{"compound": "BiAu₆Sc", "space_group": "P4/mmm, #123", "method": "BEEF-vdW", "average volume per atom [Å³/atom]": 21}
{"compound": "SnMoS2Se2", "space_group": "Pm", "system": "at 4 GPa", "method": "rVV10", "average volume per atom [Å³/atom]": 22}